r²SCAN predicts that an In vacancy in the interface region of Al2O3 on In-terminated InP(001) (1.2 Å into the InP from interface 1, the upper cation-terminated (001) face of InP against Al2O3, at a site bonded to 2 O + 2 P) (remark: one site in one model; a metastable level in HSE06; the defect moves or rebonds away from this site; the same calculation in HSE06 missed its lab check) has a transition level above valence band of InP (0/-1) of 0.70 eV. HSE predicts that an As vacancy near the interface of pseudomorphic In0.5Ga0.5As on InP(001) (3.7 Å into the In0.5Ga0.5As from interface 1, at a site bonded to 2 Ga + 2 In) (remark: one site in one model; one charge is only metastable; not converged with the cell's size; this method missed its lab check) has a transition level above valence band of InP (0/-1) of 1.14 eV, a transition level below conduction band of InP (0/-1) of 0.18 eV, a transition level above valence band of In0.5Ga0.5As (-1/-2) of 1.18 eV, a transition level below conduction band of In0.5Ga0.5As (-1/-2) of -0.66 eV, a transition level above valence band of InP (-1/-2) of 1.64 eV and a transition level below conduction band of InP (-1/-2) of -0.32 eV. HSE gives a P vacancy near the interface between HfO2 and In-terminated InP(001) (8.0 Å into the InP from interface 1, the upper cation-terminated (001) face of InP against HfO2, at a site bonded to 4 In) (remark: one site in one model; not converged with the cell's size; this method missed its lab check) a transition level above valence band of InP (+3/+1) of 0.23 eV, a transition level below conduction band of InP (+3/+1) of 1.09 eV, a transition level above valence band of amorphous HfO2 (+3/+1) of 2.02 eV, a transition level below conduction band of amorphous HfO2 (+3/+1) of 3.53 eV, a transition level above valence band of InP (+1/-1) of 1.06 eV and a transition level below conduction band of InP (+1/-1) of 0.26 eV.